Calculated properties

NHN* → NH* + N* on Rh(211); rev-vdW-DF2; N-N distance in the transition state (breaking bond) 1.88 Å; magnitude of the transition state's imaginary frequency (rigid slab) 414 cm-1; net Bader charge on the adsorbate in the transition state -0.93 e; zero-point correction to the forward barrier -0.06 eV
Ni(111): NHNH* → 2 NH*; rev-vdW-DF2; N-N distance in the transition state (breaking bond) 1.72 Å; magnitude of the transition state's imaginary frequency (rigid slab) 567 cm-1; net Bader charge on the adsorbate in the transition state -0.81 e; zero-point correction to the forward barrier -0.08 eV
NHN* → NH* + N* on Ru(10-11); rev-vdW-DF2; N-N distance in the transition state (breaking bond) 1.85 Å; magnitude of the transition state's imaginary frequency (rigid slab) 572 cm-1; net Bader charge on the adsorbate in the transition state -1.07 e; zero-point correction to the forward barrier -0.07 eV
elementary step N2* → 2 N* on NiSi(111) with mixed Ni/Si termination; rev-vdW-DF2; N-N distance in the transition state (breaking bond) 2.04 Å; magnitude of the transition state's imaginary frequency (rigid slab) 472 cm-1; net Bader charge on the adsorbate in the transition state -2.93 e; zero-point correction to the forward barrier -0.06 eV
Ir(211): N2H4* → 2 NH2*; rev-vdW-DF2; N-N distance in the transition state (breaking bond) 1.78 Å; magnitude of the transition state's imaginary frequency (rigid slab) 411 cm-1; net Bader charge on the adsorbate in the transition state 0.08 e; zero-point correction to the forward barrier -0.10 eV